β-Si3N4, Ag_Si center, charge 0, spin 3/2, about Cs symmetry, nucleus: Si with 4 N at 1.72 to 1.73 Å, 1.73 Å from the atom with the most spin, the higher in axial coupling's size of 2 such by HSE06 => spin density integrated over the atom's Voronoi cell 0.006 electrons, s-orbital spin population in the atom's PAW sphere -0.003 electrons, p-projected spin magnetization within the atom's PAW sphere -0.004 electrons, N_d↑ − N_d↓ in the atom's PAW sphere 0.008 electrons
Zn_5 on unpassivated Ge(100) p(2×2) (buckled-dimer reconstruction), lowest-energy 3D or upright configuration by r²SCAN+rVV10 => shortest Zn-Zn distance in the cluster 2.40 Å, shortest bond length to surface Ge 2.42 Å, cluster charge by Bader (QTAIM) partitioning 0.81 e, cluster-projected net spin moment, Hirshfeld scheme 0.0 μB, adhesion energy from a single-point free-cluster reference at the supported geometry (positive if bound) 5.44 eV
(Ga, Y)-codoped w-AlN with Ga on 8.33% and Y on 8.33% of cation sites, cell relaxed to zero stress, single Al40Ga4Y4N48 SQS, all units switched together via the layered hexagonal phase by LDA (remark: the same calculation in r2SCAN+rVV10 missed its lab check; real films switch at far lower fields) => ideal coercive field from the steepest point of the switching energy profile, forward 27.5 MV/cm, backward-switching intrinsic E_c, from the steepest gradient of the energy–polarization path 27.5 MV/cm
a-InGaO (In:Ga = 1:1), O atom (neighbours Ga at 1.89 Å (which has 4 O), Ga at 1.93 Å (4 O), Ga at 1.94 Å (4 O); 2.34 Å from the defect) at an O vacancy (charge 0; the missing O was bonded to 2 In and 2 Ga; nearest metals In at 2.0 Å, Ga at 2.0 Å, Ga at 2.4 Å, In at 2.9 Å and In at 3.4 Å), spectrum broadened by 1 eV, photon energies calibrated using the experimental ZnO peak by LAK with a full core hole on r²SCAN geometries (remark: such values missed their lab check; a learned potential made the glass) => leading-edge position of the O K-edge XAS at σ_abs = 0.25 Mb 532.42 eV, center of gravity of the O K-edge absorption from 528 to 548 eV 538.39 eV, location of the 1st of 3 maxima in the O K-edge absorption cross-section 534.5 eV, position of the 2nd of 3 oxygen K-edge absorption peaks 537.7 eV, O K-edge absorption peak energy (3rd of 3 peaks) 542.1 eV
bare Si0.5Ge0.5(100) in the p(2×2) buckled-dimer reconstruction, Cl atom (in CH3AlCl; bonded to Al, and to Si of the surface) of reacted AlMe2Cl (split into CH3AlCl (on Ge and Si) and CH3 (on Si)), 0.82 nm⁻² coverage by r²SCAN+rVV10 (remark: one random arrangement of the alloy; other products may be lower) => chlorine–aluminum bond length 2.24 Å, Cl–Si(surf) bond length 2.44 Å, vertical position with respect to the top non-H surface atom prior to adsorption 1.4 Å
antiparallel bilayer of CdCl2 on HfSe2 with AbC CbA stacking, site order bottom to top, uppercase = anion, coherently strained layers by optB86b-vdW (remark: not checked against measurements) => potential step (top vacuum minus bottom vacuum) 73.4 mV
pristine (10-10)-oriented slab of wurtzite-phase ZnO, surface Zn atom (bonded to 3 O, and to C of the adsorbate; level with the adsorbate-free surface's top heavy atom) beside the adsorbed product of the step AlMe3 → AlMe2* + Me*, 0.75 nm⁻² coverage by r²SCAN ΔSCF on r²SCAN+rVV10 geometries (remark: its lab check passed, but had no case like this; its calibration, in a metal, may not carry over; the product may have lower forms) => Zn 2p3/2 core ionization energy (relative to the vacuum level of the surface with no adsorbate, calibrated using one experimental peak) 1026.95 eV
H/Si(110) (H-capped everywhere but the reacting site), band of the symmetric Ge-H stretch of GeH3 bonded to Ge (one mode per cell) at the reacting site after the step Ge2H6(g) → Ge2H5* + H* (at two bonded surface atoms (bare Si and bare Si)), in-plane cell area of 1.3 nm² by r²SCAN+rVV10 (remark: not checked against measurements; the product may have lower forms) => infrared intensity I_⊥ (per cell, field perpendicular to the surface plane) 49 km/mol
a-InGaO (In:Ga = 1:2), O atom (bonded to 1 In and 2 Ga; 3.96 Å from the defect) at an O vacancy holding one H (charge +1; as H on metal; the missing O was bonded to 2 In and 2 Ga; nearest metals Ga at 1.9 Å, In at 2.1 Å, In at 2.3 Å, Ga at 2.5 Å and Ga at 3.7 Å) by LAK on r²SCAN geometries (remark: such values missed their lab check; a learned potential made the glass; the structure isn't a minimum in HSE06) => ¹⁷O quadrupolar coupling constant C_Q 3.91 MHz
Ir (Fm-3m), randomly placed Pd atoms on Ir sites, 2.9 per 100 lattice sites by r²SCAN on PBEsol geometries => estimated relative weight of Ir states in the Fermi-level PDOS 97 %, estimated relative weight of Pd states in the Fermi-level PDOS 3 %
amorphous In-Ga-Zn oxide (In:Ga:Zn = 2:1:2), O atom (of those within 4 Å) whose 1s level changes most at interstitial H (charge -1) by HSE06 ΔSCF on r²SCAN geometries (remark: not checked against measurements; a learned potential made the glass; some sites aren't minima in HSE06; some sites include a lasting rearrangement of the glass; most sites probably have a lower form) => 1-standard-deviation spread of the O 1s XPS chemical shift over 28 sites 0.43 eV
W on Hf's site near the interface of amorphous HfO2 on monolayer WS2, 5.7 Å into the amorphous HfO2 from interface 1, at a site bonded to 6 O by HISS (remark: one site in one model; the same calculation in HSE06 missed its lab check) => U_eff = E(q+1) + E(q−1) − 2E(q) at q = +1 0.81 eV
zircon (ZrSiO4), H_i center, overall spin moment 0 μB when the defect charge is +1, 1 μB when it is 0 by r²SCAN + one-dimensional multiphonon theory with HSE06 coupling (remark: one charge is never the lowest (negative U); from an extrapolated curve; near or past the s-wave limit, so it only shows fast capture; such values missed their lab check badly, and real capture can be far faster) => direct multiphonon-emission cross section for conduction-band electron capture at room temperature, q = +1 1.1e-14 cm²
a-InZnO (In:Zn = 1:5), O atom (neighbours Zn at 1.94 Å (which has 4 O), Zn at 2.00 Å (4 O), Zn at 2.09 Å (5 O), In at 2.17 Å (5 O)), defect-free quenched configuration #2, spectral broadening 1 eV, measured ZnO peak used as the energy calibration standard by r²SCAN with half a core hole (remark: not checked against measurements; a learned potential made the glass) => σ_peak (O K-edge absorption, 1st of 3 peaks) 0.87 Mb, O K-edge XAS peak cross-section (peak 2 of 3) 0.89 Mb, maximum cross-section of the 3rd of 3 peaks in the O K-edge absorption spectrum 0.81 Mb
gas-phase metathesis reaction Co(C5H7O2)2 + SiH2Cl2 ⟶ Co(C5H7O2)Cl + SiH2ClOC(CH3)(CHC(CH3)(O)), acac: acetylacetonate by ωB97X-D3(BJ) => length of the new cobalt–chlorine bond in the first reaction product 2.14 Å, MBO of the newly formed Co–Cl bond in product 1 1.01, Co Hirshfeld charge (first product) 0.42 e, r(Si–O) for the bond formed in the second product 1.72 Å, Si–O Mayer bond order in the second product (new bond) 1.38, charge on the silicon centre in the second product by Hirshfeld partitioning 0.35 e
Si3H8* dissociation to SiH3SiH2SiH2* and H* on CH3CH(CH3)O-precovered (4.4 nm⁻²), Si-terminated C54-TiSi2(111), in-plane cell area 1.36 nm² by harmonic transition-state theory on r²SCAN+rVV10//rev-vdW-DF2 (remark: the same calculation in rev-vdW-DF2 missed its lab check on clean surfaces' barriers; the surface itself rearranges; the layer rearranges into a lower form than its reference; an adsorbed state may be short-lived; it may split as it lands; the layer has a lower arrangement that the search missed; the saddle has no imaginary mode on a rigid slab; counts from the reactant's rearranged layer; the top may be too high, as its layer is in a higher form than the reactant's; the search may have missed a lower arrangement of the layer; the barrier may be too low, as DFT didn't follow the whole path) => log10 of the forward rate coefficient in s⁻¹ at 200 °C -9.6, log10 of the forward rate coefficient in s⁻¹ at 300 °C -6.4, log10 of the forward rate coefficient in s⁻¹ at 400 °C -4.2
As dangling bond, one As, one Ga and one In backbond, near the Al2O3/In0.5Ga0.5As(001) interface with As-terminated In0.5Ga0.5As, 1.4 Å into the In0.5Ga0.5As from interface 2, the lower As-terminated (001) face of In0.5Ga0.5As against Al2O3, total charge 0, reaction: among the atoms of As-H + HF, a step that breaks As-H, As-H and Al-F and forms As-F and H-H by r²SCAN (remark: one path at one site in one model; the end is hardly a minimum; not checked against measurements) => product-state energy referenced to the isolated neutral passivated defect and gaseous HF 0.45 eV
ZrHfO4 (Pc), C_O–H_i center, 1Hf+2Zr-coordinated O site (mean 2.11 Å), net spin polarization 0 μB in the +1 charge state and 1 μB in the 0 charge state by HISS (remark: one charge is never the lowest (negative U)) => configuration-coordinate difference ΔQ between the q = +1 and q = 0 equilibrium geometries 4.66 amu^½ Å, maximum ionic displacement between the +1 and 0 charge states 0.70 Å
homogeneous gas-phase reaction in which Si(CH3)3(N(CH3)2) exchanges a ligand with GeH4 to yield SiH(CH3)2(N(CH3)2) and GeH3CH3 by transition-state theory with Eckart tunneling on ωB97M-V//ωB97X-D3(BJ) (remark: not checked against measurements) => log10 rate constant (cm3 molecule-1 s-1, 100 °C, high-P limit) -59.3, log10 rate constant (cm3 molecule-1 s-1, 200 °C, high-P limit) -49.8, log10 rate constant (cm3 molecule-1 s-1, 300 °C, high-P limit) -43.5, log10 rate constant (cm3 molecule-1 s-1, 400 °C, high-P limit) -39.1
Zn in place of one Ru atom in the top plane of the Al/Ru-terminated RuAl(110) surface by rev-vdW-DF2 (remark: this method missed its lab check on pure metals) => reaction energy ΔE for host + Zn(s) → Zn-substituted host + Ru(s) -0.65 eV, segregation energy relative to the equivalent site 4.2 Å below the surface (negative if this site is favored) -1.21 eV
reaction SiCl* → Cl* + Si* on Ru/Si-terminated CsCl-type RuSi(110) precovered with 6.2 P per nm², in-plane cell area 0.97 nm² by optB88-vdW//rev-vdW-DF2 (remark: not checked against measurements; the surface itself rearranges) => ΔE_rxn (species adsorbed separately) 0.53 eV
unsupported 6-cation-layer ZrO2 (010) slab cleaved from the monoclinic P21/c phase, O-to-N exchange at 3:2, 1× per face per 27 Å² cell by LDA on r²SCAN+rVV10 geometries (remark: not checked against measurements) => E_surf (mean of both faces, relative to the crystal and free NH3 and H2O at 0 K) 4.8 J/m^2, formation energy relative to bulk monoclinic P21/c and gas-phase NH3 and H2O at 0 K 1346.7 meV per cation, substitution energy relative to the bare film per 3 O replaced with 2 N, with NH3 as reactant and H2O as product (negative if favourable) 5.437 eV
a-InGaO (In:Ga = 3:1), O atom (bonded to 2 In and 1 Ga; 3.62 Å from the defect) at an O vacancy holding two H (charge +2; as one H on metal and a hydroxyl; the missing O was bonded to 3 In and 1 Ga; nearest metals Ga at 2.0 Å, In at 2.1 Å, In at 2.2 Å, In at 2.4 Å and In at 3.6 Å) by r²SCAN (remark: such values missed their lab check; a learned potential made the glass) => ¹⁷O quadrupolar coupling constant C_Q 4.13 MHz, electric-field-gradient (EFG) asymmetry η 0.15
a-GaZnO (Ga:Zn = 5:1), O atom (bonded to 3 Ga and 1 Zn; to 2 Ga and 2 Zn without the defect; 3.39 Å from the defect) at interstitial H (charge +1; as a hydroxyl; nearest metals Ga at 2.4 Å, Ga at 2.4 Å, Ga at 2.5 Å, Ga at 2.9 Å and Zn at 3.1 Å) by r²SCAN (remark: such values missed their lab check; a learned potential made the glass) => ¹⁷O quadrupolar coupling constant C_Q -3.48 MHz, electric-field-gradient (EFG) asymmetry η 0.29